formula  space group  functional  result
Y6AuZn5  Cmmm  r2SCAN  unscreened plasma energy of free electrons 3.35 eV; least unscreened plasma energy over polarisations 3.14 eV; lowest plasmon 12.59 eV; sunlight absorbed by an opaque piece 47 %; daylight through a 10 nm film 29 %; width of hyperbolic range 0.00 eV
C13H14ClN  P21  r2SCAN+rVV10  quadrupole coupling size (Cl) 4.23 MHz; highest NQR line (Cl) 2.37 MHz
C$_{11}$H$_{19}$NO$_{8}$  P2$_{1}$, no. 4  r2SCAN+rVV10  field gradient Vzz (N) 0.53 ×10²¹ V/m²; field gradient's asymmetry (N) 0.19; quadrupole coupling size (N) 0.261 MHz; highest NQR line (N) 0.208 MHz
Bi3O3(AsO4)  R3m  r2SCAN  calculated least direct gap 2.71 eV; calculated band gap with spin-orbit coupling 2.39 eV